Calculated properties

monoclinic HgGeSe [P21/m] by r2SCAN+rVV10 (remark: metallic, and in good metals electrons carry most of the heat) → bulk over shear modulus 2.63, longitudinal sound speed 2.35 km/s, transverse sound speed 1.18 km/s, mean sound speed 1.33 km/s, Debye temperature 136 K, minimum lattice thermal conductivity 0.31 W/(m K)
orthorhombic ZrVIr [Imma] by DFT-r2SCAN → permittivity at 633 nm (ε1) 3.6, permittivity at 633 nm (ε2) 31
Tl3NbSe4 [I-43m] by r2SCAN+rVV10 → bulk modulus 26 GPa
orthorhombic Y6Ru2Cu [Immm] by DFT-r2SCAN → nearest neighbours (Ru–Ru) 2.50 Å, nearest neighbours (Y–Ru) 2.70 Å, nearest neighbours (Ru–Cu) 2.99 Å, nearest neighbours (Y–Cu) 3.07 Å
Fr3P2Cl9 [P-3m1] by r2SCAN+rVV10 → hole mass (in the ab plane) 1.3 m_e, hole mass (along c) 0.70 m_e
monoclinic Li3Er2YSe6 [C2/m] by r2SCAN shifted to the HSE06 gap → refractive index at long wavelengths 2.45, electronic permittivity 6.03, refractive index at 589 nm 2.62, birefringence at long wavelengths 0.104, birefringence at 589 nm 0.143, onset of direct absorption at 1 per μm 3.60 eV
orthorhombic Pt2VGe [Pmma] by DFT-r2SCAN → elastic constant (C11) 347 GPa, elastic constant (C12) 101 GPa, elastic constant (C13) 186 GPa, elastic constant (C22) 265 GPa, elastic constant (C23) 100 GPa, elastic constant (C33) 290 GPa
trigonal Ca2Ga2Se2S3 [P-3m1] by r2SCAN+rVV10 shifted to the HSE06 gap → theoretical onset above band gap 0.59 eV, onset of direct absorption at 10 per μm 3.73 eV, direct absorption at 589 nm 0.40 per μm, efficiency of an ideal solar cell 0.5 μm thick by direct absorption 13.2 %
LaNiAu2 [Cmcm] by DFT-r2SCAN → colour CIELAB (L*) 78, colour CIELAB (a*) 0.00, colour CIELAB (b*) 7, colour CIELAB (C*) 7
monoclinic WOI2Br2 [C2/m] by r2SCAN+rVV10 → theoretical band gap with spin-orbit coupling 0.00 eV
hexagonal LaMg6In4 [P-6m2] by DFT-r2SCAN → formation energy -0.2 eV/atom
Mg6Pt5Cu [P2/m] by DFT-r2SCAN → colour CIELAB (L*) 84, colour CIELAB (a*) 2, colour CIELAB (b*) 1, colour CIELAB (C*) 2
NiCrO4·H2O [C2/c] by r2SCAN+U → volume 11 Å³/atom
trigonal PtAu2Sb6 [P-31m] by r2SCAN+rVV10 → width of hyperbolic range 0.00 eV, mean interband ε2 from 800 to 2500 nm 57
AgCoRhF6 [P312] by r2SCAN+U → electron mass (in the ab plane) 4.7 m_e, electron mass (along c) 2.6 m_e
monoclinic Au2Al2SeS3 [C2] by DFT-r2SCAN → electron mass (at 4° from the normal to the ab plane) 0.31 m_e, electron mass (at 4° from a) 0.37 m_e, electron mass (along b) 0.62 m_e
tetragonal Y2Ni3IrP4 [P-4m2] by DFT-r2SCAN → resistivity times mean free path along worst axis 31.8 ×10⁻¹⁶ Ω m²
Cu3Mo2O9 [Pnma] by DFT-r2SCAN → bulk modulus 57 GPa
orthorhombic Ca3Ga2Sb4 [Pnnm] by r2SCAN+rVV10 → electrons per atom (filled shells, Ga 4s) 1.2, band centre from the Fermi level (filled shells, Ga 4s) -7.27 eV, electrons per atom (filled shells, Ga 4p) 2.0, electrons per atom (filled shells, Sb 5s) 1.6, band centre from the Fermi level (filled shells, Sb 5s) -9.39 eV, electrons per atom (filled shells, Sb 5p) 4.2
LiSr3OsO6 [R-3c] by DFT-r2SCAN → hole mass (in the ab plane) 12 m_e, hole mass (along c) 9.2 m_e
monoclinic Na2Pb3UTe6 [C2/m] by r2SCAN+rVV10 → electron mass (at 5° from [101]) 6.2 m_e, electron mass (along b) 8.8 m_e, electron mass (at 5° from [10−1]) 17 m_e
cubic rhodium trifluoride (RhF3) [Fd-3m] by DFT-r2SCAN → nearest neighbours (Rh–F) 1.98 Å
monoclinic RbAgMg2Br6 [C2/c] by r2SCAN+rVV10 → mean Bader charge (Rb) 0.84 e, mean Bader charge (Ag) 0.50 e, mean Bader charge (Mg) 1.70 e, mean Bader charge (Br) -0.79 e
Sr3N2 [R-3c] by DFT-r2SCAN → quadrupole coupling size (N) 0.569 MHz, highest NQR line (N) 0.427 MHz
monoclinic Hf2Au6In [C2/m] by DFT-r2SCAN → nearest neighbours (Au–Au) 2.87 Å, nearest neighbours (Au–In) 2.87 Å, nearest neighbours (Hf–Au) 2.89 Å
monoclinic CuZnCoF6 [C2/c] by r2SCAN+U → quadrupole coupling size (Zn) 17.6 MHz, highest NQR line (Zn) 5.18 MHz, field gradient Vzz (Co) 9.66 ×10²¹ V/m², field gradient's asymmetry (Co) 0.23, quadrupole coupling size (Co) 98.1 MHz, highest NQR line (Co) 20.9 MHz
monoclinic Sn3Se2S2 [C2/m] by DFT-HSE06 → theoretical least direct gap 1.35 eV, theoretical band gap with spin-orbit coupling 0.93 eV, theoretical least direct gap with spin-orbit coupling 1.33 eV
triclinic Li4WO5 [P-1] by DFT-r2SCAN → hole mass (at 46° from the normal to the bc plane) 2.5 m_e, hole mass (at 44° from the normal to the bc plane) 4.2 m_e, hole mass (at 37° from the normal to the ab plane) 8.1 m_e
monoclinic Sc3Zn2In4 [C2/m] by DFT-r2SCAN → mean interband ε2 from 800 to 2500 nm 27
tetragonal Sr3ScIn4 [P4/mmm] by DFT-r2SCAN (remark: metallic, and in good metals electrons carry most of the heat) → bulk over shear modulus 1.75, longitudinal sound speed 3.55 km/s, transverse sound speed 2.02 km/s, mean sound speed 2.25 km/s, Debye temperature 215 K, minimum lattice thermal conductivity 0.44 W/(m K)
monoclinic ScPt3Si2 [C2/m] by DFT-r2SCAN → states at Fermi level with spin-orbit coupling 0.40 per eV per atom, cohesive energy with spin-orbit coupling 5.78 eV/atom
Ca7SnN6 [Ibam] by r2SCAN shifted to the HSE06 gap → refractive index at long wavelengths 2.34, electronic permittivity 5.48, refractive index at 589 nm 2.54, birefringence at long wavelengths 0.101, birefringence at 589 nm 0.123, onset of direct absorption at 1 per μm 2.37 eV